Simulation summary

r2SCAN+rVV10//rev-vdW-DF2 gives the reaction CH2C(CH)CCH* → CH2C(C)CCH* + H* on Ru/Si-terminated CsCl-type RuSi(110) (remark: the same calculation in rev-vdW-DF2 missed its lab check; the surface itself rearranges) an activation barrier relative to the adsorbed reactant of 1.08 eV.

ωB97M-V//ωB97X-D3(BJ) gives the gas-phase dissociation RhH(PF3)2⁺ → Rh(PF3)2⁺ + H (remark: not checked against measurements) a D(0 K) of 2.37 eV.

LAK on r2SCAN geometries predicts that an In atom (bonded to 5 O; 3.76 Å from the defect) at an O vacancy holding two H (charge +2; as one H on metal and a hydroxyl; the missing O was bonded to 4 In; nearest metals In at 2.1 Å, In at 2.5 Å, In at 2.8 Å, In at 2.9 Å and In at 3.5 Å) in a-In2O3 (remark: such values missed their lab check, which had only other elements; a learned potential made the glass) has an indium-115 quadrupolar coupling C_Q of 189 MHz.

r2SCAN+rVV10//rev-vdW-DF2 gives CH3CCH adsorbed on Si-terminated hexagonal MoSi2(10-11) (remark: the same calculation in rev-vdW-DF2 missed its lab check on binding energies) a ΔG of adsorption at 200 °C and a pressure of 10 Pa, harmonic adsorbate model of -1.46 eV, a ΔG of adsorption at 300 °C and a pressure of 10 Pa, harmonic adsorbate model of -1.18 eV and a ΔG of adsorption at 400 °C and a pressure of 10 Pa, harmonic adsorbate model of -0.90 eV.

ωB97M-V with measured sublimation enthalpies gives the reaction Rh(Me-amd)(CO)2(g) + 6 N2O(g) → Rh(s) + 4 CO2(g) + 2 HCN(g) + 7/2 H2(g) + 6 N2(g) (Me-amd: N,N'-dimethylacetamidinate) (remark: this method missed its lab check) a ΔrH(298 K) of -16.70 eV.

r2SCAN+rVV10//rev-vdW-DF2 predicts that the surface reaction CH3CH(CH3)C(CH3)CH3_ads → CH3C(CH3)C(CH3)CH3_ads + H_ads on single-crystal Ru(0001) (remark: the same calculation in rev-vdW-DF2 missed its lab check; no saddle, as the path falls straight to the products) has an energy of the highest point on the proposed path relative to the adsorbed reactant of 0.23 eV.

PBEsol + Landauer transport predicts that the B1/fcc heterointerface with TiN(001) ∥ Cu(111) (listed from the bottom up, matched at 3:5 surface cells, strained by up to 1.7%, each crystal's close-packed rows turned from the last one's by 14°) (remark: the same calculation in r2SCAN missed its lab check on sharp joins of pure metals; an idealized interface) has an area-normalized resistance of 1.48 fΩ m², an electron reflection coefficient R (mean) of 62.4 % and a specific Landauer conductance (per unit area) of 0.4212 ×10¹⁵ S/m².

r2SCAN molecular dynamics gives the recoil ejection of Cl from the surface of Si(100)-(2×1), with one H on each dimer atom, then modified (H replaced by Cl: 3.4 per nm²) (kick along the outward normal to the Cl atom, which has 1 Cl-Si bond to the surface and is outermost, 1.18 nm² cell at 0 K) (remark: not checked against measurements) an estimated asymptotic outward kinetic energy of Cl for an initial recoil energy of 5.028 eV of 0.11 eV and an estimated asymptotic outward kinetic energy of Cl for an initial recoil energy of 6.065 eV of 1.40 eV.

hybrid DFT (HSE06) predicts that Ru in an interstitial position (Ru_{i}) in monoclinic HfO2 in P2_1/c (charge +3, spin 1/2, about Ci symmetry, nucleus: O with 3 Hf at 2.06 to 2.08 Å, 3.7 Å from the atom with the most spin, mean of 2 alike) has an a_iso(¹⁷O) of -0.96 MHz, a ¹⁷O anisotropic HFCC A_aniso (A∥ = A_iso + 2A_aniso) of -0.74 MHz, a CQ(¹⁷O) of -0.81 MHz, an electric field gradient asymmetry parameter of 0.85, a spin density integrated over the atom's Voronoi cell of 0.003 electrons and a p-projected spin magnetization within the atom's PAW sphere of 0.003 electrons.

LAK on r2SCAN geometries predicts that a Ga atom (bonded to 4 O; 3.27 Å from the defect) at an O vacancy (charge 0; the missing O was bonded to 1 Ga and 2 Zn; nearest metals Zn at 1.6 Å, Ga at 1.7 Å, Zn at 1.8 Å, Zn at 2.7 Å and Zn at 3.3 Å) in a-InGaZnO4 (remark: such values missed their lab check; a learned potential made the glass) has a quadrupole interaction constant C_Q of the ⁷¹Ga nucleus of -23.1 MHz.

HSE06 on r2SCAN geometries gives SnO2 (P42/mnm) doped on the O site at an atomic ratio Br/(Br+O) of 2.08% (1.1×10²¹ cm⁻³) (periodic array of neutral dopants, at the undoped r2SCAN lattice, site symmetry m, no spin-orbit coupling) (remark: not checked against measurements; another form is close in energy, and other methods may prefer it) an EF − EC (undoped host with the same number of electrons in jellium) of 1.356 eV.

r2SCAN+rVV10//rev-vdW-DF2 predicts that platinum (111) substrate carrying an adsorbed layer of atomic iodine (1.29 nm² cell) has an E_f per adsorbate at 0.8 nm⁻² (average, referenced to I2(g)) of -2.21 eV, an E_f per adsorbate at 1.6 nm⁻² (average, referenced to I2(g)) of -2.13 eV, an E_f per adsorbate at 2.3 nm⁻² (average, referenced to I2(g)) of -2.07 eV, an E_f per adsorbate at 3.1 nm⁻² (average, referenced to I2(g)) of -2.00 eV, an E_f per adsorbate at 3.9 nm⁻² (average, referenced to I2(g)) of -1.92 eV and an E_f per adsorbate at 4.7 nm⁻² (average, referenced to I2(g)) of -1.83 eV.

CCSD(T)//ωB97X-D3(BJ) gives the gas-phase dissociative ionization e⁻ + CoHCl2 → CoCl2⁺ + H + 2 e⁻ (remark: not checked against measurements; spin-contaminated) a thermochemical threshold at 0 K of 11.85 eV.

RPBE gives a single Ni adatom on a pseudomorphic Ni monolayer on Co(0001) (remark: the added element's arrangement is assumed) a d_min(adatom–Ni) at the lowest-energy adsorption site of 2.34 angstrom, a height h at the preferred adsorption site, above the top atom of the clean surface of 1.82 angstrom, a Bader charge at the lowest-energy site of 0.04 e, an absolute Hirshfeld spin moment of the adatom at its most stable site of 0.87 μB and a hcp versus fcc hollow energy difference, hcp minus fcc of -0.033 eV.

a mean-field microkinetic model on r2SCAN+rVV10//rev-vdW-DF2 (worse than guessing on published processes) predicts that thermal ALD of CoAl on Al/Co-terminated CoAl(110) from Co(acac)2, then Al(N(CH3)2)3, then H2 (doses: 10 Pa for 2 s then 100 Pa for 10 s then 100 Pa for 10 s, with 5 s purges, acac: acetylacetonate) (remark: this model missed its lab check; the model has no sink for the precursor's carbon, so any that stays limits growth; the precursor may be bound too weakly, as this method favours another spin; the slab's lower magnetic state isn't used; no growth of CoAl, with solid AlN favoured; that may be false, as this functional puts deposition too far uphill; not yet steady) has a net Al growth per cycle at 300 °C of 0.58 atoms/nm² and a net Co growth per cycle at 300 °C of 0.00 atoms/nm².

HSE06-D3(BJ)//r2SCAN+rVV10 with a ωB97M-V cluster correction predicts that the etch step (*N)2(*NH)Si(OCH3) + HF(g) → (*N)2(*NH)SiF + CH3OH(g) (HF replacing OCH3) on (0001) surface of β-Si3N4 terminated by NH2 (6.0 nm⁻²) and NH (6.0 nm⁻²) (1.50 nm² cell) (remark: r2SCAN+rVV10 missed its lab check on barriers) has an activation barrier relative to the adsorbed reactants of 1.98 eV, a barrier height relative to the separated reactants of 1.35 eV and a reverse activation energy relative to the adsorbed products of 2.19 eV.

LDA on r2SCAN+rVV10 geometries gives an unsupported (001) nanosheet comprising 6 cationic layers of orthorhombic Pca21-HfO2 (polar axis c, 1×2 cell, with 2 × (OH⁻ added on the positive face and H⁺ added on the negative face), doped with 1 Ba for Hf and 1 O vacancy per 52 Å² cell, dopants in the outermost cation layer at the polarization's positive face) (remark: not checked against measurements; sensitive to the arrangement of H) a doping-induced shift of the vacuum level at the positive polar face relative to that at the negative polar face of 0.17 eV.

DFT (r2SCAN) gives a free-standing 1.12 nm thick (110) film of Mo in Im-3m (5 atomic layers) a DOS at EF of 0.668 states/(eV atom).

RPBE ΔSCF on r2SCAN+rVV10 geometries gives a surface Au atom (bonded to 12 Au; 2.4 Å below the surface's top heavy atom; one of 16 alike) of clean Au(111) (remark: the real surface's full reconstruction is left out) an Au 4f7/2 core-level binding energy (CLBE, Fermi-level reference, aligned to one measured peak) of 83.85 eV and a ΔEB(Au 4f7/2) relative to the substrate line of -0.09 eV.

ωB97M-V//ωB97X-D3(BJ) gives the gas-phase reaction SiCl(CH3)3 + cyclo[NHSiH2NHSiH2] → Si(CH3)3(NHSiH2NHSiH2Cl) (second reactant: a molecular model of a silazane ring of two Si; surface modeled: silicon nitride) (remark: not checked against measurements; a structure keeps a stray imaginary mode) a heat of reaction ΔH at 298 K of -95.0 kJ mol⁻¹, a reaction Gibbs energy ΔrG at 100 °C and 1 bar of -39.1 kJ mol⁻¹, a reaction Gibbs energy ΔrG at 200 °C and 1 bar of -22.7 kJ mol⁻¹, a reaction Gibbs energy ΔrG at 300 °C and 1 bar of -6.3 kJ mol⁻¹ and a reaction Gibbs energy ΔrG at 400 °C and 1 bar of 10.1 kJ mol⁻¹.

r2SCAN+rVV10 predicts that monoclinic (P21/c) Hf0.25Zr0.75O2 with Ge on 3.12% of the cation sites (stress-free, one quasi-random Zr24Hf7GeO64 cell) has a lattice parameter β of the monoclinic cell of 99.0 deg and an average volume per cation of 34.80 Å3.

PBEsol on HSE06 geometries predicts that the mean line of the regular In atoms inside the InP in a stack of HfO2 on the In-terminated InP(001) surface (remark: one small model of the interface) has a std. dev. over atoms of the initial-state In 3d BE shift of 0.05 eV.

r2SCAN with spin–orbit coupling gives δ-Ni2Si (remark: not checked against measurements) a (ρ₀λ)_a, constant mean free path of 10.8 ×10⁻¹⁶ Ω m², a b-axis ρ₀λ figure of merit in the constant-mean-free-path approximation of 11.5 ×10⁻¹⁶ Ω m², a c-axis ρ₀λ figure of merit in the constant-mean-free-path approximation of 12.6 ×10⁻¹⁶ Ω m² and a direction-averaged ρ₀λ product (constant mean free path approximation) of 11.6 ×10⁻¹⁶ Ω m².

r2SCAN on r2SCAN+rVV10 geometries predicts that a C atom (bonded to H, 2 C and Mg; one of 4 alike) of intact adsorbed MgCp2 on clean Ir(111) (coverage 0.98 per nm²) (remark: partly dissociated, with a bond stretched by over 18%) has a Q_Bader of C (ground state) of -0.17 e and a max–min spread in initial-state C 1s chemical shifts among like atoms of 0.12 eV.

r2SCAN-D4/SMD//B3LYP-D4 with no outer waters predicts that the aqueous conversion of [Ni(C2H4NO2)(H2O)4]⁺ (octahedral, triplet, ligand bound by 1 O on N and 1 carbonyl O, protonated at amide N) to [Ni(C2H4NO2)(H2O)3]⁺ (square pyramidal, triplet, ligand bound by 1 O on N and 1 carbonyl O, protonated at amide N) (balanced by liquid water; ligand, in any protonation state: acetohydroxamate) (remark: not checked against measurements; a structure keeps a stray imaginary mode) has a ΔG° at 25 °C of 22.6 kJ mol⁻¹.

vdW-DF2 gives butanal adsorbed on bare β-Mo2N(001) (coverage 0.69 per nm², intact) (remark: the same calculation in r2SCAN+rVV10 missed its lab check; the surface is metastable, as it has a lower form) an adsorption energy E_ads (negative = exothermic) of -1.37 eV.

HSE06 on HSE06+D3(BJ) geometries predicts that an S atom (bonded to 3 W at 2.39 to 2.41 Å and 1 Hf at 2.94 Å; 1.5 Å into the monolayer WS2 from the interface) in a stack of amorphous HfO2 on monolayer WS2 (remark: one small model of the interface) has a S IAO charge (ground state) of -0.21 e.

hybrid DFT (HSE06) predicts that O vacancy near the amorphous Al2O3/amorphous SiO2 interface (0.6 Å into the amorphous Al2O3 from interface 1, total charge +1, reaction: H in the O vacancy → the vacancy + H on a nearby anion) (remark: one path at one site in one model; not checked against measurements) has an Ea,fwd of 2.00 eV, a reverse activation energy of 0.39 eV and a reaction energy, ΔE of 1.60 eV.

hybrid DFT (HSE06) gives LaMg2Pd in Cmcm (r2SCAN structure, axes a < c < b) a specific Sharvin conductance, (111) plane of 0.403 ×10¹⁵ S/m².

transition-state theory on rev-vdW-DF2//r2SCAN+rVV10 gives bis(cyclopentadienyl)cobalt adsorbed on TiN(111) + 1 ML O (next-layer N sites) + 1/3 ML H (on O) (0.93 nm² cell) (remark: not checked against measurements) an Ea(molecular desorption, 250 °C) in the Arrhenius rate law of 0.78 eV, a common logarithm of k_des in s⁻¹ for the molecularly adsorbed species leaving intact at 150 °C of 8.5, a common logarithm of k_des in s⁻¹ for the molecularly adsorbed species leaving intact at 250 °C of 10.3, a common logarithm of k_des in s⁻¹ for the molecularly adsorbed species leaving intact at 350 °C of 11.4 and a common logarithm of k_des in s⁻¹ for the molecularly adsorbed species leaving intact at 450 °C of 12.3.

RPBE//r2SCAN+rVV10 predicts that the reaction SiH3CH3(g) → SiH2CH3* + H* (dissociative adsorption) at the two atoms of one dimer (bare Ge and bare Ge) on clean Si(001)-2×1 (2.36 nm² cell) (remark: not checked against measurements) has an energy of adsorption before reaction, with negative values for bound states of -0.01 eV and a reaction energy ΔE, separated reactants → product of -0.92 eV.

harmonic transition-state theory on r2SCAN+rVV10//rev-vdW-DF2 predicts that the reaction AlClI2* → AlClI* + I* on Al-terminated γ-TiAl(110) (remark: the same calculation in rev-vdW-DF2 missed its lab check on barriers; no saddle was found on the path; the slab's lower magnetic state isn't used) has a log10(k1/s⁻¹), forward step, T = 200 °C of 12.6, a log10(k1/s⁻¹), forward step, T = 300 °C of 12.8, a log10(k1/s⁻¹), forward step, T = 400 °C of 12.9, a log10 of the reverse rate constant in s⁻¹ at 300 °C, per site at unit coverages of 12.6 and a reactive sticking coefficient at 300 °C (log10) of 0.0.